| Crystal | Space group | Functional | V–Cr nearest-neighbor distance [Å] | V–Rh nearest-neighbor distance [Å] |
|---|---|---|---|---|
| V2CrRh | P4/mmm | r²SCAN | 2.60 | 2.60 |